First-principles data

DD-PBE0 gives H at an interstitial site in amorphous In-Ga-Zn oxide (In:Ga:Zn = 1:4:1 at. ratio) (averaged over samples) (remark: a learned potential made the glass; the activation energy is too high, to judge by measurements) an activation energy for long-range migration out of the deepest trap site, charge +1 of 1.49 eV.